First-principles data

ordered K0.25Na1.75Se (space group P-43m, no. 215) was studied in DFT-PBEsol, where its enthalpy of formation equals -1.03 eV/atom.
Cu2CdCl4 (space group P-42m, no. 111) was studied in DFT-PBEsol, where its enthalpy of formation equals -0.70 eV/atom.
Within DFT (LDA), Al4S4IClBr2 (space group P1) (remark: doubtful: it includes the strain energy of another functional's geometry) is found to have an enthalpy of formation of -1.24 eV/atom.
Ta2PdSi2 (space group Immm, no. 71) was studied in DFT-PBEsol, where its enthalpy of formation equals -0.64 eV/atom.
Within MACE-MPA-0 (machine-learned potential), CuNi2Co3 (space group P4/mmm, no. 123) is found to have an enthalpy of formation of 0.06 eV/atom.
Within PET-MAD-S 1.6 (machine-learned potential), InGaAl4N6 (space group P3m1, no. 156) is found to have an enthalpy of formation of -1.17 eV/atom.
Within r²SCAN+rVV10, ordered Sc0.6Al0.4N (space group R-3m, no. 166) is found to have an enthalpy of formation of -1.89 eV/atom.
Zn5Cu4 (space group I4/mmm) was studied in MACE-MPA-0 (machine-learned potential), where its enthalpy of formation equals -0.07 eV/atom.